Relaxed structures from a DFT study of interstitial Mn in B4C (Cm)

They can include metastable forms and reference structures, such as a clean host or a free molecule. Learned potentials proposed many of the starting structures, and made any amorphous part.

A periodic cell (B96C24Mn, charge +5, net moment 2 μB), relaxed in DD-RSH-CAM with forces of up to 0.19 eV/Å left:
121
Lattice="-4.8622 0 8.8409 -8.7521 -5.594 -0.0004 8.7521 -5.594 0.0004" pbc="T T T"
B -4.375 -2.798 0
B 0.863 -9.724 0.515
B 0.867 -7.056 0.51
B 5.246 -6.954 0.529
B -3.446 -6.931 0.505
B 5.311 -4.255 0.501
B -3.505 -4.233 0.529
B 0.778 -4.216 0.452
B 0.785 -1.374 0.453
B -1.979 -9.273 1.338
B -1.981 -7.509 1.337
B -6.363 -6.352 1.322
B 2.389 -4.837 1.318
B -2.01 -3.692 1.346
Mn 2.112 -2.798 1.321
B -2.01 -1.9 1.345
B -0.57 -10.262 1.443
B -4.805 -7.457 1.44
B 3.819 -7.489 1.445
B 2.366 -6.553 1.36
B -0.567 -6.519 1.439
B -0.613 -4.716 1.427
B -6.386 -4.633 1.358
B -4.935 -3.695 1.446
B 3.953 -3.724 1.441
B -0.611 -0.879 1.432
B 0.933 -9.735 2.289
B 0.934 -7.044 2.284
B 5.325 -6.964 2.286
B -7.894 -6.947 2.319
B -3.38 -6.944 2.298
B -3.425 -4.22 2.287
B 0.85 -4.234 2.318
B 5.376 -4.244 2.294
B -2.516 -8.39 2.812
B -6.947 -5.554 2.82
B 1.804 -5.629 2.819
B -2.56 -2.794 2.802
B -0.012 -5.643 2.931
B -8.762 -5.544 2.933
B -4.352 -2.795 2.922
B -4.289 -8.392 2.951
C 1.071 -8.389 3.111
C -3.291 -5.587 3.106
C 5.46 -5.598 3.109
C 1.091 -2.792 3.09
B -0.31 -2.796 3.489
B -0.263 -8.39 3.621
B -4.637 -5.564 3.594
B 4.114 -5.625 3.593
C -1.608 -8.39 4.106
C -5.99 -5.587 4.078
C 2.761 -5.6 4.077
C -1.605 -2.796 4.091
B -6.794 -8.39 4.423
C -5.066 -8.389 4.391
C -9.47 -5.583 4.404
B -2.433 -5.591 4.421
C -0.715 -5.6 4.405
B -6.805 -2.798 4.417
C -5.083 -2.796 4.397
B -2.434 -0.006 4.424
B -5.936 -6.94 4.935
B 2.81 -6.95 4.944
B -5.939 -4.238 4.943
B -1.552 -4.154 4.941
B 2.822 -4.246 4.93
B -1.549 -1.439 4.941
B -1.571 -9.744 4.957
B -1.565 -7.038 4.954
B -4.43 -9.281 5.752
B -4.435 -7.502 5.751
B -8.807 -6.479 5.761
B -0.062 -6.484 5.771
B -8.813 -4.708 5.768
B -0.055 -4.714 5.76
B -4.442 -3.687 5.757
B 1.377 -3.699 5.848
B -4.443 -1.908 5.755
B -3.001 -10.293 5.867
B -7.375 -7.491 5.851
B 1.375 -7.495 5.862
B -2.999 -6.488 5.866
B -2.999 -4.689 5.866
B -7.377 -3.692 5.863
B -2.998 -0.904 5.871
B -1.486 -9.752 6.708
B -5.861 -6.965 6.685
B -1.485 -7.028 6.705
B 2.882 -6.955 6.698
B -5.867 -4.232 6.697
B -1.483 -4.171 6.701
B 2.898 -4.227 6.681
B -1.48 -1.421 6.699
B -4.984 -8.393 7.207
B -9.369 -5.588 7.231
B -0.618 -5.597 7.231
B -5.022 -2.796 7.2
B -6.766 -8.392 7.322
B -11.159 -5.58 7.34
B -2.409 -5.609 7.336
B -6.799 -2.798 7.347
C -1.341 -8.389 7.524
C -5.736 -5.603 7.501
C 3.02 -5.585 7.503
C -1.305 -2.797 7.521
B -2.712 -2.791 7.719
B -2.696 -8.39 7.967
B -7.089 -5.568 7.965
B 1.666 -5.618 7.965
C -4.039 -8.394 8.491
C -8.417 -5.583 8.504
C 0.337 -5.604 8.503
C -4.005 -2.792 8.467
B -4.912 -11.131 8.827
B -9.17 -8.39 8.803
C -7.472 -8.387 8.805
B -4.908 -5.651 8.82
C -11.906 -5.557 8.806
C -3.158 -5.626 8.8
C -7.513 -2.796 8.827

A periodic cell (B96C24Mn, charge +1, net moment 2 μB), relaxed in DD-RSH-CAM with forces of up to 0.11 eV/Å left:
121
Lattice="-4.8622 0 8.8409 -8.7521 -5.594 -0.0004 8.7521 -5.594 0.0004" pbc="T T T"
B 0.867 -9.74 0.508
B 0.873 -7.041 0.506
B 5.241 -6.955 0.524
B -3.454 -6.94 0.509
B -3.507 -4.231 0.522
B 0.782 -4.188 0.497
B 5.301 -4.246 0.506
B 0.786 -1.403 0.497
B -1.972 -9.283 1.339
B -1.972 -7.498 1.338
B 2.37 -6.534 1.348
B -6.371 -6.383 1.311
B 2.382 -4.802 1.307
B -6.385 -4.652 1.346
B -2.011 -3.699 1.347
B -2.013 -1.895 1.346
B -0.573 -10.256 1.426
B -4.818 -7.461 1.433
B 3.804 -7.489 1.43
B -0.57 -6.526 1.426
B -0.614 -4.721 1.433
B -4.947 -3.698 1.431
B 3.935 -3.724 1.433
Mn 2.136 -2.795 1.387
B -0.613 -0.872 1.435
B -3.382 -9.826 2.28
B 0.931 -9.744 2.273
B -3.383 -6.954 2.283
B 0.935 -7.035 2.27
B 5.311 -6.967 2.276
B -3.438 -4.219 2.274
B 0.873 -4.22 2.3
B 0.874 -1.371 2.301
B -2.516 -8.39 2.8
B -6.945 -5.559 2.797
B 1.809 -5.625 2.795
B -2.569 -2.795 2.794
B -4.285 -8.392 2.928
B -8.755 -5.563 2.914
B -0.003 -5.627 2.912
B -4.361 -2.797 2.909
C 1.08 -8.389 3.098
C -3.291 -5.59 3.102
C 5.46 -5.596 3.103
C 1.044 -2.796 3.135
B -0.254 -8.39 3.599
B -4.636 -5.575 3.587
B 4.116 -5.611 3.59
B -0.306 -2.797 3.593
C -1.595 -8.391 4.094
C -5.987 -5.588 4.071
C 2.764 -5.596 4.071
C -1.638 -2.796 4.091
B -6.803 -8.391 4.434
C -5.064 -8.387 4.392
C -9.459 -5.583 4.403
B -2.426 -5.592 4.424
C -0.705 -5.599 4.402
B -6.804 -2.797 4.415
C -5.081 -2.794 4.395
B -2.427 -0.003 4.425
B -1.555 -7.03 4.947
B 2.813 -6.956 4.942
B -5.934 -6.948 4.936
B -5.934 -4.229 4.941
B 2.823 -4.237 4.934
B -1.561 -9.75 4.95
B -1.565 -4.157 4.953
B -1.561 -1.436 4.952
B -3.003 -10.279 5.848
B -4.424 -9.291 5.755
B -4.425 -7.49 5.754
B 1.367 -7.483 5.846
B -8.807 -6.494 5.766
B -3 -6.503 5.846
B -0.053 -6.493 5.765
B -8.808 -4.694 5.764
B -0.055 -4.694 5.765
B -7.383 -3.705 5.847
B -4.428 -3.696 5.761
B -4.43 -1.896 5.758
B -7.378 -7.481 5.85
B -3.006 -4.684 5.853
B 1.377 -3.706 5.852
B -3.004 -0.91 5.855
B -1.489 -9.763 6.695
B -5.86 -6.967 6.682
B -1.485 -7.018 6.692
B 2.883 -6.965 6.687
B -5.866 -4.219 6.685
B -1.49 -4.164 6.699
B 2.895 -4.219 6.679
B -1.486 -1.43 6.697
B -4.982 -8.39 7.198
B -9.37 -5.594 7.212
B -0.617 -5.592 7.212
B -5.001 -2.793 7.195
B -6.765 -8.392 7.317
B -11.169 -5.591 7.318
B -2.416 -5.6 7.317
B -6.794 -2.797 7.322
C -1.349 -8.39 7.515
C -5.734 -5.598 7.502
C 3.019 -5.586 7.503
C -1.338 -2.797 7.513
B -2.699 -8.391 7.969
B -7.083 -5.575 7.961
B 1.67 -5.611 7.962
B -2.646 -2.805 8.15
C -4.038 -8.391 8.487
C -8.412 -5.583 8.495
C 0.341 -5.603 8.495
C -4.075 -2.797 8.477
B -9.17 -8.392 8.801
C -7.466 -8.387 8.809
B -0.487 -8.392 8.835
C -11.904 -5.561 8.802
B -4.893 -5.62 8.831
C -3.15 -5.624 8.801
B 3.857 -5.569 8.833
C -7.513 -2.794 8.818

A periodic cell (B96C24Mn, charge +1, net moment 4 μB), relaxed in DD-RSH-CAM:
121
Lattice="-4.8622 0 8.8409 -8.7521 -5.594 -0.0004 8.7521 -5.594 0.0004" pbc="T T T"
B 0.864 -9.731 0.51
B 0.866 -7.051 0.509
B 5.245 -6.954 0.523
B -3.446 -6.946 0.496
B -3.506 -4.233 0.522
B 0.793 -4.206 0.501
B 5.306 -4.242 0.498
B 0.797 -1.388 0.502
B -1.97 -9.281 1.339
B -1.969 -7.503 1.336
B 2.368 -6.553 1.348
B -6.345 -6.353 1.314
B 2.407 -4.836 1.304
B -6.385 -4.636 1.347
B -2.008 -3.701 1.345
B -2.007 -1.896 1.343
B -0.572 -10.251 1.426
B 3.809 -7.492 1.43
B -4.82 -7.4 1.417
B -0.572 -6.529 1.429
B -0.609 -4.725 1.433
B 3.932 -3.782 1.419
B -4.944 -3.692 1.432
Mn 2.155 -2.797 1.425
B -0.609 -0.867 1.434
B -3.382 -9.825 2.276
B 0.93 -9.737 2.273
B -3.38 -6.954 2.276
B 0.932 -7.042 2.272
B 5.316 -6.965 2.275
B -7.891 -6.942 2.304
B -3.436 -4.221 2.273
B 0.86 -4.242 2.302
B -2.521 -8.389 2.794
B -6.947 -5.553 2.801
B 1.807 -5.63 2.797
B -2.568 -2.796 2.792
B -4.302 -8.389 2.912
B -8.753 -5.553 2.92
B 0 -5.633 2.919
B -4.358 -2.796 2.909
C 1.071 -8.389 3.105
C -3.291 -5.593 3.102
C 5.461 -5.593 3.103
C 1.031 -2.796 3.135
B -0.263 -8.39 3.609
B -4.637 -5.577 3.582
B 4.114 -5.609 3.584
B -0.319 -2.797 3.598
C -1.607 -8.391 4.095
C -5.988 -5.584 4.071
C 2.763 -5.6 4.071
C -1.647 -2.795 4.095
B -6.811 -8.391 4.435
C -5.071 -8.39 4.384
B 1.945 -8.39 4.42
B -11.182 -5.596 4.426
C -9.462 -5.579 4.403
B -2.431 -5.592 4.427
C -0.711 -5.607 4.401
C -5.083 -2.795 4.396
B 2.815 -6.957 4.944
B -5.935 -6.948 4.931
B -5.935 -4.227 4.943
B 2.817 -4.238 4.932
B -1.565 -9.749 4.951
B -1.563 -7.032 4.95
B -1.566 -4.159 4.954
B -1.565 -1.434 4.954
B -4.426 -9.293 5.75
B -4.425 -7.491 5.747
B -7.379 -7.477 5.849
B 1.367 -7.481 5.85
B -8.81 -6.492 5.761
B -0.057 -6.497 5.763
B -8.809 -4.693 5.762
B -0.056 -4.699 5.759
B -4.429 -3.696 5.764
B -4.428 -1.899 5.762
B -3.004 -10.278 5.85
B -3.004 -6.5 5.852
B -3.005 -4.682 5.858
B -7.385 -3.702 5.851
B 1.372 -3.706 5.853
B -3.006 -0.908 5.86
B -1.488 -9.764 6.697
B -5.858 -6.967 6.676
B -1.488 -7.017 6.695
B 2.886 -6.966 6.689
B -5.866 -4.219 6.687
B -1.484 -4.16 6.696
B 2.893 -4.218 6.676
B -1.486 -1.433 6.695
B -4.983 -8.389 7.191
B -9.368 -5.596 7.21
B -0.615 -5.59 7.21
B -5.002 -2.794 7.206
B -6.763 -8.389 7.316
B -11.165 -5.592 7.32
B -2.412 -5.595 7.32
B -6.792 -2.796 7.325
C -1.35 -8.39 7.518
C -5.729 -5.602 7.501
C 3.024 -5.583 7.502
C -1.333 -2.795 7.501
B -2.701 -8.391 7.967
B -7.079 -5.572 7.955
B 1.675 -5.613 7.956
B -2.627 -2.813 8.183
C -4.043 -8.391 8.481
C -8.406 -5.581 8.491
C 0.347 -5.604 8.491
C -4.07 -2.796 8.483
B -4.887 -11.156 8.827
B -9.182 -8.392 8.796
C -7.465 -8.39 8.807
C -11.907 -5.561 8.802
B -4.888 -5.627 8.826
C -3.156 -5.628 8.8
B -9.237 -2.797 8.835
C -7.513 -2.795 8.818

A periodic cell (B96C24Mn, charge -3, net moment 2 μB), relaxed in DD-RSH-CAM with forces of up to 0.13 eV/Å left:
121
Lattice="-4.8622 0 8.8409 -8.7521 -5.594 -0.0004 8.7521 -5.594 0.0004" pbc="T T T"
B 4.362 -8.393 0.015
B 0.832 -9.736 0.51
B 0.839 -7.043 0.511
B 5.236 -6.956 0.526
B -3.511 -4.232 0.528
B 0.799 -4.157 0.504
B 0.799 -1.434 0.504
B -3.486 -6.948 0.556
B 5.272 -4.24 0.555
B -1.97 -9.275 1.338
B -1.971 -7.504 1.334
B -6.433 -6.348 1.326
B 2.326 -4.837 1.328
B -2.015 -3.694 1.325
B -2.017 -1.899 1.321
B -0.602 -10.259 1.416
B 2.318 -6.567 1.362
B -0.599 -6.521 1.417
B -0.613 -4.701 1.416
B -6.438 -4.62 1.358
B -0.614 -0.89 1.419
B 3.795 -7.487 1.456
B -4.956 -3.701 1.457
Mn 2.507 -2.797 1.465
B -4.866 -6.962 1.715
B 3.891 -4.216 1.712
B -3.282 -9.881 2.317
B 0.883 -9.737 2.273
B 0.888 -7.042 2.272
B -3.284 -6.898 2.317
B 5.332 -6.948 2.286
B -3.417 -4.236 2.286
B 0.89 -4.219 2.273
B 0.891 -1.372 2.272
B -2.527 -8.39 2.788
B 1.741 -5.649 2.829
B -7.011 -5.534 2.827
B -2.555 -2.795 2.788
B -4.367 -8.39 2.899
B -8.775 -5.567 2.918
B -0.022 -5.621 2.918
B -4.34 -2.796 2.913
C 1.061 -8.389 3.109
B -4.684 -5.84 3.062
C -3.204 -5.562 3.129
C 5.546 -5.623 3.13
B 4.067 -5.347 3.062
C 1.093 -2.797 3.092
B -0.28 -8.392 3.582
B -0.252 -2.795 3.559
C -5.923 -5.602 3.989
C 2.828 -5.586 3.991
C -1.609 -8.392 4.107
C -1.591 -2.796 4.082
B -6.793 -8.388 4.427
C -5.056 -8.388 4.414
C -9.469 -5.582 4.417
C -0.714 -5.602 4.417
B -6.776 -2.797 4.402
C -5.057 -2.795 4.384
B -2.446 -5.567 4.452
B -2.448 -0.028 4.452
B -5.924 -6.928 4.903
B 2.868 -6.92 4.887
B -5.881 -4.266 4.885
B 2.829 -4.257 4.902
B -1.567 -9.757 4.959
B -1.563 -7.024 4.955
B -1.548 -4.157 4.965
B -1.549 -1.437 4.965
B -4.44 -9.296 5.767
B -7.38 -7.474 5.832
B -4.438 -7.49 5.765
B 1.401 -7.476 5.82
B -8.806 -6.485 5.769
B -0.046 -6.501 5.768
B -8.799 -4.69 5.765
B -0.052 -4.706 5.768
B -7.352 -3.709 5.82
B -4.414 -3.699 5.757
B 1.372 -3.711 5.832
B -4.413 -1.901 5.752
B -3.009 -10.286 5.862
B -3.008 -6.495 5.863
B -2.996 -4.674 5.87
B -2.997 -0.918 5.873
B -1.489 -9.768 6.703
B -5.881 -6.963 6.675
B -1.488 -7.015 6.7
B 2.902 -6.966 6.662
B -5.85 -4.222 6.662
B -1.478 -4.156 6.71
B 2.869 -4.224 6.675
B -1.477 -1.439 6.71
B -5.023 -8.391 7.202
B -9.364 -5.594 7.219
B -0.61 -5.594 7.219
B -4.964 -2.796 7.192
B -6.828 -8.392 7.313
B -11.169 -5.595 7.333
B -2.417 -5.593 7.332
B -6.773 -2.797 7.296
C -1.373 -8.391 7.534
C -5.752 -5.593 7.499
C 2.997 -5.594 7.5
C -1.331 -2.797 7.489
B -2.729 -8.39 7.982
B -7.079 -5.606 8.035
B 1.672 -5.583 8.032
B -2.526 -2.791 8.376
C -4.075 -8.389 8.482
C -8.424 -5.581 8.509
C 0.329 -5.604 8.51
C -4.049 -2.795 8.483
C -7.58 -8.388 8.827
B -4.902 -5.608 8.831
C -3.176 -5.632 8.807
B 3.847 -5.58 8.831
C -11.934 -5.547 8.806
C -7.517 -2.795 8.801
B -0.526 -2.803 8.833

A periodic cell (B96C24Mn, charge -3, net moment 2 μB), relaxed in HSE06 with forces of up to 0.22 eV/Å left:
121
Lattice="-4.8622 0 8.8409 -8.7521 -5.594 -0.0004 8.7521 -5.594 0.0004" pbc="T T T"
B 4.367 -8.39 0.011
B 4.239 -2.801 0.051
B 0.836 -9.737 0.515
B 0.84 -7.042 0.515
B 5.241 -6.956 0.525
B -3.509 -4.23 0.523
B 0.811 -4.153 0.505
B 0.811 -1.435 0.502
B -3.48 -6.953 0.551
B 5.275 -4.237 0.553
B -1.979 -9.275 1.336
B -1.979 -7.504 1.333
B -6.425 -6.349 1.345
B 2.336 -4.838 1.348
B -2.014 -3.695 1.325
B -2.014 -1.9 1.324
B -0.6 -10.262 1.416
B 2.319 -6.568 1.362
B -0.6 -6.516 1.42
B -0.605 -4.697 1.419
B -6.436 -4.62 1.36
B -0.606 -0.892 1.419
B 3.8 -7.488 1.451
B -4.953 -3.697 1.451
Mn 2.473 -2.798 1.458
B -4.872 -6.997 1.692
B 3.885 -4.182 1.694
B -3.3 -9.876 2.315
B 0.883 -9.74 2.274
B 0.886 -7.039 2.275
B 5.332 -6.951 2.282
B -3.302 -6.902 2.313
B -3.419 -4.235 2.28
B 0.905 -4.212 2.273
B 0.904 -1.378 2.269
B -2.526 -8.39 2.786
B 1.739 -5.65 2.83
B -7.014 -5.536 2.828
B -2.554 -2.797 2.784
B -4.377 -8.39 2.898
B -8.777 -5.566 2.912
B -0.023 -5.62 2.914
B -4.338 -2.797 2.906
C 1.059 -8.39 3.111
B -4.691 -5.857 3.059
C -3.216 -5.564 3.123
C 5.534 -5.621 3.125
B 4.059 -5.332 3.062
C 1.107 -2.794 3.098
B -0.244 -2.799 3.543
B -0.278 -8.392 3.591
C -5.921 -5.607 3.988
C 2.829 -5.581 3.992
C -1.611 -8.392 4.107
C -1.582 -2.796 4.075
B -6.792 -8.39 4.435
C -5.06 -8.39 4.42
C -9.47 -5.58 4.414
C -0.718 -5.605 4.414
B -6.769 -2.797 4.4
C -5.05 -2.794 4.384
B -2.45 -0.024 4.449
B -2.451 -5.572 4.451
B -5.927 -6.931 4.907
B 2.873 -6.921 4.887
B -5.874 -4.266 4.884
B 2.826 -4.255 4.911
B -1.567 -9.757 4.96
B -1.564 -7.024 4.958
B -1.548 -4.16 4.958
B -1.546 -1.434 4.958
B -4.442 -9.295 5.771
B -7.382 -7.474 5.835
B -4.441 -7.489 5.767
B 1.406 -7.478 5.815
B -8.807 -6.483 5.767
B -0.045 -6.5 5.767
B -8.8 -4.689 5.766
B -0.053 -4.706 5.763
B -7.346 -3.71 5.815
B -4.41 -3.697 5.756
B 1.371 -3.711 5.837
B -4.411 -1.9 5.753
B -3.009 -10.287 5.862
B -3.006 -6.495 5.867
B -2.993 -4.675 5.867
B -2.994 -0.917 5.867
B -1.491 -9.77 6.702
B -5.885 -6.962 6.678
B -1.487 -7.011 6.701
B 2.904 -6.969 6.662
B -5.847 -4.22 6.659
B -1.477 -4.154 6.705
B 2.866 -4.222 6.682
B -1.477 -1.438 6.705
B -5.027 -8.388 7.204
B -9.363 -5.594 7.216
B -0.608 -5.591 7.214
B -4.957 -2.796 7.192
B -6.838 -8.39 7.319
B -11.166 -5.598 7.328
B -2.411 -5.588 7.33
B -6.769 -2.798 7.291
C -1.375 -8.39 7.532
C -5.749 -5.589 7.503
C 2.999 -5.598 7.503
C -1.329 -2.795 7.481
B -2.728 -8.39 7.988
B -7.077 -5.603 8.03
B 1.673 -5.584 8.03
B -2.508 -2.794 8.39
C -4.075 -8.389 8.484
C -8.422 -5.584 8.507
C 0.33 -5.602 8.508
C -4.038 -2.795 8.483
C -7.6 -8.39 8.837
C -11.924 -5.551 8.81
B -4.895 -5.605 8.836
C -3.168 -5.632 8.811
B 3.855 -5.581 8.833
C -7.511 -2.795 8.801
